Simulation summary

We ran PBEsol on Sc4SiGe3O14 (space group P1) and found that its average electron effective mass is 0.70 m_0.

We ran r2SCAN on Cs2MgBrCl3 (space group Immm, No. 71) and found that its average electron effective mass is 0.40 m_0.

We ran rev-vdW-DF2 on Be3Se2S (space group C2/m, No. 12) (remark: doubtful) and found that its average electron effective mass is 0.51 m_0.

When MgCd2ZnS4 (space group R3m) is calculated with WC, the average electron effective mass is 0.16 m_0.

When CaSn2S3 (space group I4/mmm, No. 139) is calculated with rev-vdW-DF2 (remark: doubtful: the gap is so narrow that the bands may be inverted), the average electron effective mass is 0.11 m_0.

We ran BLYP on K2HgGeSe4 (space group I-42m, No. 121) and found that its average electron effective mass is 0.44 m_0.

We ran TASK on Cs2NH5 (space group Cm, No. 8) (remark: doubtful) and found that its average electron effective mass is 1.04 m_0.

We ran HLE16 on NaLi3Mn2Br4Cl4 (space group Pm) (remark: doubtful) and found that its average electron effective mass is 4.20 m_0.